Simulation summary

- a-SiO2 slab with 4.1 surface OH per nm², reaction O-H* + Ru(PhEt)(Et-chd) → O-Ru(PhEt)(Et-chd·H)* (Ru(PhEt)(Et-chd) = (1-ethyl-1,4-cyclohexadiene)(ethylbenzene)ruthenium) at a full inhibitor layer of (dimethylamino)trimethylsilane (bound by SiMe3(NMe2) + H* → SiC3H9* + C2H7N; 2.8 per nm²), 1.45 nm² cell, gas at 10 Pa: transition-state theory on optB88-vdW//r²SCAN+rVV10 (remark: not checked against measurements; a higher saddle may lie on the way; a spectator ligand has slipped on or left its metal; an unconfirmed saddle; crowded by its periodic images; one patch of a glass that a learned potential made; the slab has a lower form; with estimated vibrations) Arrhenius activation energy Ea with the adsorbed state as initial state, T = 250 °C 3.71 eV, log10(k/s⁻¹) from the adsorbed state at 250 °C -22.8, log10 of the forward turnover frequency in s⁻¹ at 250 °C, neglecting the reverse reaction -30.1